Within r2SCAN+U+rVV10, CdCl2-type cobalt chloride is found to have a maximum magnetic moment on an individual atom of 2.67 Bohr magnetons, a saturation magnetization of 0.00 T and an energy by which FM order is favored over the best competing order of -1 meV per magnetic atom. As measured, CoCl2 (R-3m) has an ordered moment of 3.1 μB (rhombohedral, for Co, neutron diffraction).